With r2SCAN, we obtain for orthorhombic Nb2WCo4Ag (Pmmm) (under uniaxial strain of -1.5% in the [100] direction) a maximum first-shell Co–neighbour separation r_max of 2.784 angstrom and an average lateral strain of 0.604 %.
Calculations on orthorhombic NbIrCo2 (Amm2) (under uniaxial strain of +2% in the [010] direction) with r2SCAN yield a maximum first-shell Co–neighbour separation r_max of 2.914 angstrom and an average lateral strain of -0.534 %.
With r2SCAN, we obtain for orthorhombic CoNi3Si8 (Cmmm) (under biaxial strain of +1.5% in the (010) plane) a maximum first-shell Co–neighbour separation r_max of 2.311 angstrom and a strain component in the direction normal to (010) of -1.693 %.
With r2SCAN, we obtain for CoNiAgSb4 (C2/m) (-1% biaxial strain in the (010) plane) a maximum first-shell Co–neighbour separation r_max of 2.816 angstrom.
With r2SCAN, we obtain for Ti7CoCu8 (Pmm2) (+3% uniaxial strain along [001]) a maximum first-shell Co–neighbour separation r_max of 3.134 angstrom and an average lateral strain of -1.140 %.
Calculations on monoclinic Ca2Co2N3 (C2/m) (under an applied pressure of 15 GPa) with PBEsol yield a maximum first-shell Co–neighbour separation r_max of 1.926 angstrom and a dilatation ΔV/V of -9.121 %.
With PBEsol, we obtain for orthorhombic MnFeCo2Ni (Fmm2) a maximum first-shell Co–neighbour separation r_max of 2.408 angstrom.
Calculations on CuCoP2O7 (C2) (at 4 GPa) with PBEsol yield a maximum first-shell Co–neighbour separation r_max of 2.068 angstrom and a dilatation ΔV/V of -2.834 %.